Simulation summary

With WC, we obtain for a neutral Rb-on-Cs antisite defect (Rb$_\text{Cs}$) in ordered Cs$_{0.5}$Rb$_{0.5}$MgBi (P4mm) (relative to the pure elements, supercell of 48 atoms) (remark: doubtful: it includes the strain energy of another functional's geometry) a formation energy of 0.19 eV.